{"compound": "In₃TaSe₄", "space_group": "I-43m", "method": "r²SCAN+rVV10", "calculated band gap [eV]": 1.9}
{"compound": "LiSb₃O₈", "space_group": "P2₁/c", "method": "r²SCAN", "energy of formation [eV per atom]": -1.7}
{"compound": "SiSe2", "space_group": "I-42d", "method": "r²SCAN+rVV10", "shear modulus [GPa]": 18, "Young's modulus [GPa]": 45}
{"compound": "LiBa2WO6", "space_group": "Fm-3m", "method": "r²SCAN", "density [g/cm³]": 6.80, "energy above competing phases [meV/atom]": 74, "cohesive energy [eV/atom]": 5.69, "states at Fermi level [per eV per atom]": 0.53}
{"compound": "RbHf₂TiN₄", "space_group": "R3m", "method": "r²SCAN", "volume [Å³ per atom]": 13}
{"compound": "Ni₅B₂", "space_group": "C2/c", "method": "r²SCAN", "volume [Å³ per atom]": 9}
{"compound": "(011) YCu₆Au₆ surface", "space_group": "Immm", "method": "r²SCAN", "surface energy [J/m²]": 1.2}
{"compound": "CuMg(SO₄)F", "space_group": "P-1", "method": "r²SCAN", "energy of formation [eV per atom]": -1.9}
{"compound": "Hf2OsAl3", "space_group": "P63/mmc", "method": "r²SCAN", "remark": "the magnetic order is undecided", "largest atomic moment [μB]": 0.10, "magnetisation [T]": 0.03, "size of the spin polarisation at Fermi level [%]": 4, "lead of parallel spins over the best other order [meV per magnetic atom]": 1}
{"compound": "Pt₇IrO₁₅F", "space_group": "P3₁", "method": "B3LYP", "calculated band gap [eV]": 0.8}
{"compound": "(001) Mg₁₀Cu₉Si₂ surface", "space_group": "Fmm2", "method": "r²SCAN", "surface energy [J/m²]": 0.8}
{"compound": "Zr₃Cd₂B₄", "space_group": "P-3m1", "method": "r²SCAN", "net moment [μB per atom]": 0.0}